Cd$_{12}$Zn$_4$S$_4$AsSe$_{11}$ [P3m1] / GAM (remark: doubtful: the moment doesn't fit the electron count, so bands are partly filled on this k-mesh) / highest spin magnetic moment among all atomic sites: 0.188 μ_B
Ca$_2$MnO$_4$, slab model of the (010) surface, slab thickness of about 14 Å, indexed in the ordered cell, Ca atoms nearest the surface replaced with Mg / r²SCAN / highest spin magnetic moment among all atomic sites: 2.739 μ_B
NiAgF2 [R-3m], (11-20) surface, 4.4 Å film / AM05 / highest spin magnetic moment among all atomic sites: 1.615 μ_B
K$_{16}$Au$_4$TeCl$_{11}$ [I4/mmm] / HSE06 / highest spin magnetic moment among all atomic sites: 0.692 μ_B
Na$_4$NpO$_5$ [I4/m] / PBEsol+U / highest spin magnetic moment among all atomic sites: 1.275 μ_B
calcite-type FeBO$_3$ / r²SCAN+rVV10 / highest spin magnetic moment among all atomic sites: 3.921 μ_B [lab value: ordered moment = 4.7 μB (for Fe, 77 K)]
Cs$_2$MoOBr$_5$ (100) surface [I4mm], film thickness 3.7 Å / PBEsol / highest spin magnetic moment among all atomic sites: 0.434 μ_B
Co2P2O7 [P21/c], (010) surface, 14.5 Å film / r²SCAN+rVV10 (remark: not the ground state) / highest spin magnetic moment among all atomic sites: 2.671 μ_B
CaCoF$_4$ (001) surface [I4$_1$/a], film thickness 8.2 Å / PBEsol / highest spin magnetic moment among all atomic sites: 2.543 μ_B
Ca$_2$Fe$_2$O$_4$BrCl [Cm] / HSE06 / highest spin magnetic moment among all atomic sites: 4.179 μ_B
Ti$_3$CoZn$_2$ [P4/mmm], Ni$_\text{Co}$ center, substitution level 1/4 / PBEsol (remark: doubtful: two programs disagree under PBEsol) / highest spin magnetic moment among all atomic sites: 0.073 μ_B
MgSiO$_3$ post-perovskite, Re$_\text{Mg}$ center, 25% Re-doped / r²SCAN (remark: doubtful: two programs disagree under PBEsol) / highest spin magnetic moment among all atomic sites: 0.543 μ_B